DFT results

monoclinic InAlO3 [Cm]
functional: SevenNet-0 (machine-learned potential)
incompressibility: 96 GPa

rhombohedral Sb2Te3 [R-3m], two-dimensional structure, 2 ML
functional: PBE+D4
IP: 4.6 eV

GaSb-I, Se substituting for Sb, substituted fraction x = 1/16
functional: DFT (PBEsol)
theoretical HOMO-LUMO gap: 0.000 eV

monoclinic Tl3AsSeS2 [Cm]
functional: DFT (PBEsol)
electron band mass: 0.25 m0

trigonal VSi2 [P3_112], neutral Si vacancy, supercell of 27 atoms
functional: DFT (r2SCAN)
average nearest-neighbor outward relaxation at the defect site: -0.027 Å
max. displacement of host atoms: 0.153 Å

monoclinic Pb2GeS4 [P2_1/c], neutral Pb vacancy (5-fold site), supercell of 28 atoms
functional: DFT (PBEsol)
remark: doubtful: the moment doesn't fit the electron count, so bands are partly filled on this k-mesh
total magnetic moment per cell: 1.024 μ_B
maximum spin magnetic moment on a single atom: 0.128 μ_B

monoclinic Ga2O3(100), 11.9 Å thick film
functional: SevenNet-0 (machine-learned potential)
surface energy per unit area: 0.5 J/m²

orthorhombic KNbO3
functional: HSEsol
theoretical maximum gap around the Fermi energy: 3.458 eV
theoretical HOMO-LUMO gap: 3.458 eV